hexagonal Ba₃YIr₂O₉, (101̄0)-oriented surface, terminated by half a layer of Ba₂Y₂ over O
functional: r²SCAN
isotropic surface stress f (tensile positive): 0.6 N/m

monoclinic Ba₅Cd₂Sb₄O₂ (C2/m, monoclinic), (010)-oriented surface, terminated by Ba₅Cd₂Sb₄O₂ over Ba₅Cd₂Sb₄O₂
functional: r²SCAN+rVV10
isotropic surface stress f (tensile positive): 0.5 N/m

Heusler Co₂MnSb (Fm3̄m, cubic), (100)-oriented surface, terminated by half a layer of MnSb over 2 Co
functional: r²SCAN
isotropic surface stress f (tensile positive): 2.4 N/m

D023 TiAl₃ (I4/mmm, tetragonal), (101)-oriented surface, terminated by half a layer of Al over Al, Al and Ti
functional: r²SCAN
isotropic surface stress f (tensile positive): 2.1 N/m

double perovskite La₂CoIrO₆, (010)-oriented surface, terminated by half a layer of O over half a layer of O and La
functional: r²SCAN
isotropic surface stress f (tensile positive): -0.2 N/m

cubic SrPt₂ (Fd3̄m, cubic), (111)-oriented surface, terminated by half a layer of Pt over Sr
functional: r²SCAN
isotropic surface stress f (tensile positive): 2.6 N/m

La2MgCo (C2/m), (100) surface, ending in Mg over La
functional: r²SCAN
isotropic surface stress f (tensile positive): 0.0 N/m

VCr2Ga (Ama2), (100) surface, ending in half a plane of Cr over VCrGa, pattern: 2 of 2 that end so
functional: r²SCAN
isotropic surface stress f (tensile positive): 0.9 N/m

cubic NbO (Pm3̄m, cubic), (111)-oriented surface, terminated by half a layer of O over Nb
functional: r²SCAN
isotropic surface stress f (tensile positive): -1.0 N/m

tetragonal RhSbO₄ (I4₁md, tetragonal), (100)-oriented surface, terminated by O over RhSbO₂
functional: r²SCAN
isotropic surface stress f (tensile positive): 0.5 N/m

hexagonal ErZnTl (P6₃/mmc, hexagonal), (112̄1)-oriented surface, terminated by half a layer of Er over ZnTl
functional: r²SCAN
isotropic surface stress f (tensile positive): 1.5 N/m

B2 TiCo (Pm-3m), (110) surface, ending in TiCo over TiCo
functional: r²SCAN
isotropic surface stress f (tensile positive): 3.0 N/m

C15 YFe₂, (100)-oriented surface, terminated by half a layer of Y over 2 Fe
functional: r²SCAN
isotropic surface stress f (tensile positive): 0.8 N/m

monoclinic Ba₂PdP₃ (P2₁/c, monoclinic), (100)-oriented surface, terminated by Ba over 2 P
functional: r²SCAN+rVV10
isotropic surface stress f (tensile positive): 0.8 N/m

Co2HfAl (Fm-3m), (100) surface, ending in half a plane of Co over HfAl
functional: r²SCAN
isotropic surface stress f (tensile positive): 2.9 N/m

rhombohedral Sc₄Ir₃Zn (R3̄m, rhombohedral), (011̄2)-oriented surface, terminated by half a layer of Ir over 2 Sc
functional: r²SCAN
isotropic surface stress f (tensile positive): 1.9 N/m

tetragonal SrRh₂B₂N (I4/mmm, tetragonal), (101)-oriented surface, terminated by half a layer of Sr over Rh
functional: r²SCAN
isotropic surface stress f (tensile positive): 2.2 N/m

SrAg2SiSe2S2 (C2), (10-1) surface, ending in Se over S
functional: r²SCAN
isotropic surface stress f (tensile positive): 1.1 N/m

La12MgIn3 (P4/mmm), (114) surface, ending in La12MgIn3 over La12MgIn3
functional: r²SCAN
isotropic surface stress f (tensile positive): 0.5 N/m

monoclinic SrLa₂IrO₆ (P2₁/c, monoclinic), (010)-oriented surface, terminated by O over O and LaO
functional: r²SCAN
isotropic surface stress f (tensile positive): 0.8 N/m

marcasite-type RuSb₂, (010)-oriented surface, terminated by Sb over Ru
functional: r²SCAN
isotropic surface stress f (tensile positive): 0.4 N/m

trigonal TiCrAs₂ (P3̄m1, trigonal), (101̄0)-oriented surface, terminated by As over Cr
functional: r²SCAN
isotropic surface stress f (tensile positive): 0.4 N/m

orthorhombic SrRhPt (Imma, orthorhombic), (101)-oriented surface, terminated by half a layer of Rh over Sr
functional: r²SCAN
isotropic surface stress f (tensile positive): 2.4 N/m

orthorhombic K₂CuF₄ (Cmce, orthorhombic), (110)-oriented surface, terminated by F over KF
functional: r²SCAN
isotropic surface stress f (tensile positive): 0.1 N/m

V4O7 (P-1), (001) surface, ending in O over VO
functional: r²SCAN
isotropic surface stress f (tensile positive): 1.0 N/m

tetragonal Ba₂Sc₂Bi₂S (I4/mmm, tetragonal), (103)-oriented surface, terminated by half a layer of ScS over Bi
functional: r²SCAN+rVV10
isotropic surface stress f (tensile positive): 0.3 N/m

Ge2O3F2 (P-1), (110) surface, ending in half a plane of F over GeF
functional: r²SCAN
isotropic surface stress f (tensile positive): -2.6 N/m

TbAu2Si2 (I4/mmm), (001) surface, ending in half a plane of Au over Si
functional: r²SCAN
isotropic surface stress f (tensile positive): 0.6 N/m

tetragonal ordered LaIn₀.₅Ga₀.₅ (P4/mmm, tetragonal), (102)-oriented surface, terminated by La₂InGa over La₂InGa
functional: r²SCAN
isotropic surface stress f (tensile positive): 1.6 N/m

rock-salt LaP (Fm3̄m, cubic), (110)-oriented surface, terminated by LaP over LaP
functional: r²SCAN+rVV10
isotropic surface stress f (tensile positive): 1.0 N/m

BS2 (P21/c), (001) surface, ending in BS2 over BS2
functional: r²SCAN+rVV10
isotropic surface stress f (tensile positive): 0.0 N/m

LaScSi (I4/mmm), (001) surface, ending in La over Si
functional: r²SCAN
isotropic surface stress f (tensile positive): 1.5 N/m